First-principles data

Task: estimate the DFT-LDA result for a two-dimensional crystal of ordered Cd0.5Hg0.5Te (P2_1/c) (1L).
Answer: electron band mass 0.13 m₀

Q: What does HSE06 hybrid DFT give for In substituting for Ge in a sheet of GeS (1 out of 16) (remark: doubtful)?
A: The ionization energy is 6.41 eV.

Q: What does DFT (PBEsol) give for Mn2Fe2Pd5PtNi6 (Fmmm)?
A: The magnetic moment per atom is 1.17 μB per atom.

Q: What does r2SCAN+D3(BJ)-ATM give for O substituting for C (site 1 of 2) in Ti5V2C3 (R-3m) (1 out of 12) (remark: doubtful: the cells may differ in a second way, such as a distortion that only some of them made, so their differences needn't come from the stated change)?
A: The electronic density of states near the Fermi level (within about 0.4 eV) is 0.742 states/eV per atom.

Q: What does HSEsol give for a film with its surfaces parallel to the (010) planes of Mg5Rh6Bi (approx. thickness: 13 Å, orientation: {110} (parent cubic basis), substitution: Cd for outermost Mg) (remark: doubtful)?
A: The electronic density of states near the Fermi level (within about 0.2 eV) is 0.318 states/eV per atom.

Q: What does SCAN+rVV10 give for the (100) face of Pd2Au5Ag2 (C2/m) (8.5 Å thick film)?
A: The computed VBM–CBM gap is 0.00 eV.

Q: What does r2SCAN meta-GGA give for Zr4AgAu3Zn8 (Imm2)?
A: The formation energy per atom is -0.37 eV per atom.

Task: estimate the DFT-LDA result for CsHgBrICl (P2_1/m).
Answer: computed VBM–CBM gap 2.06 eV

Q: What does vdW-DF-cx give for Se substituting for S in RaS2 (C2/c) (1 out of 16) (remark: doubtful: it includes the strain energy of another functional's geometry)?
A: The substitutional energy is 0.35 eV.

Task: estimate the r2SCAN meta-GGA result for Au substituting for Ni in CoNiCuAl3 (P4mm) (1 out of 4).
Answer: substitutional energy 1.07 eV

Q: What does r2SCAN+D3(BJ) give for the (001) surface of Ca3VN3 (Cmcm) (12.5 Å film)?
A: The surface energy is 1.18 J/m2.

Task: estimate the optB88-vdW result for the (001) surface of Ti6Ru5Ir (Immm) (6.5 Å film).
Answer: vacuum work function 4.34 eV

Task: estimate the r2SCAN meta-GGA result for Nb6CuP2 (P-62m).
Answer: electronic density of states near the Fermi level (within about 0.4 eV) 0.725 states/eV per atom, C11 147.2 GPa, C12 323.1 GPa, C13 143.8 GPa, C33 291.6 GPa and C44 91.26 GPa

Task: estimate the vdW-DF2 result for Sn substituting for As in AlAs (P4_2/mnm) (1 out of 16) (remark: doubtful: it includes the strain energy of another functional's geometry).
Answer: substitutional energy 2.25 eV

Q: What does HISS give for TiTa4Mn5 (P4/mmm)?
A: The computed VBM–CBM gap is 0.00 eV.

Q: What does HSE06 hybrid DFT give for the (11-20) face of Y4PdCu2Zn (R-3m) (7.3 Å thick film)?
A: The vacuum work function is 3.26 eV.